| compound | case | functional | remark | r‡(Si–Si), breaking bond [Å] | net Bader charge of the adsorbate at the transition state [e] | zero-point vibrational energy correction to the forward reaction barrier [eV] |
|---|---|---|---|---|---|---|
| reaction Si3H8* → SiH3SiH2* + SiH3* on Si-terminated C54-TiSi2(111) precovered with 3.9 (Cp) per nm² | slab area 1.82 × 10⁻¹⁴ cm² per cell | rev-vdW-DF2 | the layer has a lower arrangement that the search missed; the saddle has no imaginary mode on a rigid slab; the layer rearranges into a higher form than its reference, and a lower one may exist; DFT didn't follow the whole path | 2.72 | -0.53 | -0.02 |